Computed values

[HSE06 hybrid DFT] carbon substituting for oxygen near the interface of amorphous SiO2 on amorphous InGaZnO4, 1.2 Å deep in a-SiO2, measured from interface 1 (remark: one site in one model; includes a wider rearrangement of the stack; an unsure charge correction; its depth differs with its charge; this method missed its lab check): ε(+6/+4) − E_VBM, a-InGaZnO4 = 1.22 eV